DFT results

Crystal & System & Theory & Remark & Result \\
\hline
Rh(cod)Cp adsorbed on Rh(111) precovered with 5.7 NH per nm² & 1.57 nm² cell, cod: 1,5-cyclooctadiene & optB88-vdW//rev-vdW-DF2 & the same calculation in rev-vdW-DF2 missed its lab check on clean surfaces; it binds differently on the clean surface & change in adsorption energy from the clean surface (positive if weaker) 0.26 eV \\
interstitial H in amorphous In-Ga-Zn oxide (In:Ga:Zn = 1:1:4) & mean over sites & DD-PBE0 & a learned potential made the glass; not checked against measurements & transition level below conduction band (+1/-1, counting only the hydride at -1) -0.42 eV \\
acid hydrolysis of the Si-O bond in Si(OCH₂CH₃)₃-OCH₂CH₃ by aqueous H₃O⁺ & 1 M etchant, 3 more waters treated explicitly, associative channel & ωB97M-V/SMD//B3LYP-D4 & this method missed its lab check; probably too high, as the hydronium must stay beside the bond & gas-phase electronic part of the Gibbs energy barrier at 25 °C -69.0 kJ/mol; continuum solvation part of the Gibbs energy barrier at 25 °C 74.0 kJ/mol; zero-point part of the Gibbs energy barrier at 25 °C 13.7 kJ/mol; thermal enthalpy part of the Gibbs energy barrier at 25 °C -3.5 kJ/mol; entropic (-TΔS) part of the Gibbs energy barrier at 25 °C 63.4 kJ/mol \\
70° asymmetrical (1 1̄ 0)//(5 1̄ 1̄2) boundary in C11b-structured MoSi₂ & - & r2SCAN & - & excess volume per area 0.16 Å; shortest Si-Si distance 2.37 Å; shortest Si-Mo distance 2.44 Å; shortest Mo-Mo distance 2.69 Å \\